First-principles data

When Zr2SnGeSi2N8 (space group #6) is calculated with DFT-LDA (remark: doubtful: the cell and its end members may not have kept one structure), the energy of mixing ΔE_mix (reference states: Sn3GeSi2N8 and Zr3GeSi2N8, both in space group Pm) is -2.109 meV per atom.